Calculated properties

KBaHfNbO6 (F-43m)
functional: rSCAN
remark: doubtful: it includes the strain energy of another functional's geometry
formation energy: -3.23 eV per atom

Al3PAsSb (Imm2)
functional: revPBE
formation energy: -0.39 eV per atom

FeCuSi4 (R-3m)
functional: PBE
formation energy: -0.13 eV per atom

Ge2SbAsTe5 (P3m1)
functional: LDA
formation energy: -0.08 eV per atom